First-principles data

[EAM (force field)] Ti2Ag in I4/mmm, no. 139, +1.5% uniaxial strain along [110]: lowest zone-center optical phonon frequency (negative if imaginary) = 107.4 1/cm